the gas-phase dissociative electron attachment e⁻ + Mo(O)HCl → Mo(O)H⁻ + Cl by ωB97M-V//ωB97X-D3(BJ) (remark: not checked against measurements; a ground state's spin is unsure) → thermodynamic energy threshold E_thr at 0 K 3.49 eV
the gas-phase dissociative ionization e⁻ + RuFCl2 → RuCl2⁺ + F + 2 e⁻ by r2SCAN-D4//ωB97X-D3(BJ) (remark: not checked against measurements) → thermodynamic energy threshold E_thr at 0 K 13.13 eV
electron-attachment-induced OH loss from gas-phase AlCl(OH) giving AlCl⁻ by ωB97M-V//ωB97X-D3(BJ) (remark: not checked against measurements) → thermodynamic energy threshold E_thr at 0 K 3.20 eV
O⁻ production by DEA to gas-phase HCHO with CH₂ as the neutral fragment by B2GP-PLYP-D3(BJ)//ωB97X-D3(BJ) (remark: not checked against measurements) → thermodynamic energy threshold E_thr at 0 K 6.18 eV
gas-phase ion-pair formation e⁻ + MoO(OEt) → MoO⁻ + OEt⁺ (rearranged) + e⁻ by r2SCAN-D4//ωB97X-D3(BJ) (remark: not checked against measurements; a ground state's spin is unsure) → thermodynamic energy threshold E_thr at 0 K 9.91 eV
gas-phase dissociative electron attachment e⁻ + ZrCl2(OMe)2 → ZrCl(OMe)2⁻ + Cl by r2SCAN-D4//ωB97X-D3(BJ) (remark: not checked against measurements) → thermodynamic energy threshold E_thr at 0 K 4.68 eV
gas-phase dissociative ionization e⁻ + SiEt2Cl → SiEt2 + Cl⁺ + 2 e⁻ by PBE0-D3(BJ)//ωB97X-D3(BJ) (remark: not checked against measurements) → thermodynamic energy threshold E_thr at 0 K 16.96 eV
OH⁺ + InCl + 2e⁻ fragmentation channel of gas-phase InCl(OH) under electron impact by CCSD(T)//ωB97X-D3(BJ) (remark: not checked against measurements) → thermodynamic energy threshold E_thr at 0 K 14.51 eV
electron-attachment-induced NH₃ loss from gas-phase AlCl₃(NH₃) giving AlCl₃⁻ by PBE0-D3(BJ)//ωB97X-D3(BJ) (remark: not checked against measurements) → thermodynamic energy threshold E_thr at 0 K 0.15 eV
the gas-phase dissociative electron attachment e⁻ + SiI(NMe2)2 → SiI(NMe2) + NMe2⁻ by ωB97M-V//ωB97X-D3(BJ) (remark: not checked against measurements) → thermodynamic energy threshold E_thr at 0 K 1.44 eV
the gas-phase dissociative ionization e⁻ + GeMe2(OMe) → GeMe2 + OCH3⁺ (rearranged) + 2 e⁻ by r2SCAN-D4//ωB97X-D3(BJ) (remark: not checked against measurements; a structure keeps a stray imaginary mode) → thermodynamic energy threshold E_thr at 0 K 10.13 eV
F⁻ formation from gaseous MoF(OH) by electron-induced ion-pair dissociation, leaving Mo(OH)⁺ by B2GP-PLYP-D3(BJ)//ωB97X-D3(BJ) (remark: not checked against measurements) → thermodynamic energy threshold E_thr at 0 K 9.53 eV